monoclinic HfO2, C_O-Nb_Hf associate, charge +2, spin 1/2, on the O site with 3 Hf at a mean 2.08 Å, about C1 symmetry, nucleus: Nb with 6 O at 1.99 to 2.19 Å and 1 C at 2.02 Å, part of the defect, 2.02 Å from the atom with the most spin
functional: DD-PBE0 on HSE06 geometries
remark: transition-metal guests' couplings missed their lab check; the orbital term is left out, and may be large
axial part (A∥ − A_iso)/2 of the niobium-93 hyperfine tensor: -14.0 MHz

wurtzite GaN, Nb_Ga, charge +1, spin 1/2, about C1 symmetry, nucleus: Nb with 4 N at 1.98 to 2.05 Å, part of the defect and with the most spin
functional: r²SCAN on HSE06 geometries
remark: transition-metal guests' couplings missed their lab check; the orbital term is left out, and may be large; in a test radical the isotropic part was over 25% off the all-electron value
axial part (A∥ − A_iso)/2 of the niobium-93 hyperfine tensor: -79.4 MHz